MN15-L run on CaMgSe₂ [P4/mmm] finished: average electron effective mass = 0.33 mₑ
TM run on Sb₂S₂Te [R3̄m] finished: average electron effective mass = 0.14 mₑ
DFT-r2SCAN run on CsTlY₂Se₄ [P6̄m2] finished: average electron effective mass = 0.69 mₑ
PBEsol+D3(BJ)+SOC run on Sr3PCl3 [Pm-3m] finished: average electron effective mass = 0.44 mₑ